ordered CdS₀.₅Se₀.₅ (space group P4/mmm)
functional: LDA
volume: 21 Å³/atom

ordered Si₀.₅Ge₀.₅ (space group P3m1)
functional: SCAN
volume: 21 Å³/atom

Ni₂Al (space group P3̄m1), +4.5% uniaxial strain along [11-20]
functional: SevenNet-0 (machine-learned potential)
volume: 12 Å³/atom

CoAuSb₄ (space group C2/m)
functional: vdW-DF2
volume: 28 Å³/atom